Mg2La2N2SO in Pm, monoclinic / AM05 (remark: doubtful: it includes the strain energy of another functional's geometry) / excess enthalpy over a mechanical mixture of Pmc21 MgLaNO and Pmc21 MgLaNS: 64.57 meV per atom